Calculated properties

CdMg$_{3}$Te$_{4}$ (space group No. 215), ruthenium substitutional on magnesium, an ordered alloy by r2SCAN+rVV10 (remark: the spin is unsure) -> unpaired electrons (charge +2) 0.0, unpaired electrons (charge +1) 1, unpaired electrons (charge -1) 3, local moment on the Ru atom (charge +1, in its PAW sphere) 0.72 μB, local moment on the Ru atom (charge -1, in its PAW sphere) 2.25 μB
rhombohedral barium metatitanate, rhodium substitutional on barium by r²SCAN (remark: the spin is unsure) -> unpaired electrons (charge +2) 1, unpaired electrons (charge +1) 0.0, unpaired electrons (charge 0) 1, unpaired electrons (charge -1) 0.0, local moment on the Rh atom (charge +2, in its PAW sphere) 0.66 μB, local moment on the Rh atom (charge 0, in its PAW sphere) 0.82 μB
cubic strontium titanium trioxide, silver in an interstitial position by r²SCAN (remark: the spin is unsure; a lower state may be missing) -> unpaired electrons (charge +3) 0.0, unpaired electrons (charge +2) 1, unpaired electrons (charge +1) 0.0, local moment on the Ag atom (charge +2, in its PAW sphere) 0.34 μB
Zn4SeS3 (space group P-43m), As on Zn's site, an ordered alloy by r²SCAN -> unpaired electrons (charge +2) 1, unpaired electrons (charge +1) 0.0, unpaired electrons (charge 0) 1, unpaired electrons (charge -1) 0.0, local moment on the As atom (charge +2, in its PAW sphere) 0.09 μB, local moment on the As atom (charge 0, in its PAW sphere) 0.32 μB
HfZrO$_{4}$ (hafnium zirconate) (space group No. 65), palladium substitutional on hafnium by r²SCAN (remark: the spin is unsure) -> unpaired electrons (charge 0) 0.0, unpaired electrons (charge -1) 1, unpaired electrons (charge -2) 2, unpaired electrons (charge -3) 1, unpaired electrons (charge -4) 0.0, local moment on the Pd atom (charge -1, in its PAW sphere) 0.63 μB
trigonal lithium metaniobate, rhodium substitutional on niobium by r²SCAN (remark: the spin is unsure) -> unpaired electrons (charge +2) 2, unpaired electrons (charge +1) 3, unpaired electrons (charge 0) 2, unpaired electrons (charge -1) 1, unpaired electrons (charge -2) 0.0, local moment on the Rh atom (charge +2, in its PAW sphere) 1.01 μB
zinc-blende ZnS, gold substitutional on zinc by r²SCAN (remark: the spin is unsure) -> unpaired electrons (charge +1) 2, unpaired electrons (charge 0) 1, unpaired electrons (charge -1) 0.0, local moment on the Au atom (charge +1, in its PAW sphere) 0.41 μB
rhombohedral yttrium oxide fluoride (space group No. 166), rhenium substitutional on yttrium by r²SCAN (remark: the spin is unsure) -> unpaired electrons (charge +4) 0.0, unpaired electrons (charge +3) 1, unpaired electrons (charge +2) 2, unpaired electrons (charge -1) 3, unpaired electrons (charge -2) 2, unpaired electrons (charge -3) 1